Interstitial beryllium in Cu2HgSnSe3S in Cm was studied in a hydrogen-like model (on r2SCAN's band mass) (remark: a hydrogen-like estimate), where its donor transition level below the conduction band minimum equals 0.01 eV and its trap depth of the deepest defect level, relative to the nearest band edge equals 0.02 eV.

Within r2SCAN, against HSE06's band edges, interstitial S in MgZrO3 in R3c is found to have a donor transition level below the conduction band minimum of 3.11 eV, an EA − EV of 3.60 eV and a trap depth of the deepest defect level, relative to the nearest band edge of 3.11 eV.